formula & system & functional & remark & molecular E$_{ads}$, negative for exothermic adsorption [eV] \\
\hline
amorphous SiO2 with 4.1 OH per nm² & tricarbonyl(cycloheptatriene)molybdenum adsorbed on a full inhibitor layer of (dimethylamino)trimethylsilane (bound by SiMe3(NMe2) + H* → SiC3H9* + C2H7N; 2.8 per nm²), 1.45 nm² cell & r²SCAN+rVV10 & not checked against measurements; one patch of a glass that a learned potential made; the slab has a lower form & -0.62 \\
bare Ru(0001) & NH3 adsorbed on a full inhibitor layer of acetylacetone (enol) (bound by Hacac → C5H7O2* + ½ H2; 2.5 per nm²), 1.57 nm² cell & optB88-vdW//r²SCAN+rVV10 & r2SCAN+rVV10 missed its lab check on layers' densities and losses & -0.63 \\
amorphous Al$_2$O$_3$ surface with an OH density of 7.2 nm⁻² & SiH4 adsorbed, 1.11 nm² cell & r²SCAN+rVV10 & not checked against measurements; includes a surface proton's move; one patch of a glass that a learned potential made; the slab has a lower form & -0.46 \\
amorphous Si$_3$N$_4$ surface with 4.3 NH$_2$ nm⁻² and 4.3 NH nm⁻² & (cyclopentadienyl)tris(dimethylamido)hafnium adsorbed on a full inhibitor layer of butyltrihydroxysilane (bound by Si(nBu)(OH)3 + NH2* → SiC4H11O3* + NH3; 3.4 per nm²), less one molecule per cell,, 1.16 nm² cell & HSE06-D3(BJ)//r²SCAN+rVV10 & not checked against measurements; one patch of a glass that a learned potential made; the reference layer relaxed to a lower form; the slab has a lower form & -1.16 \\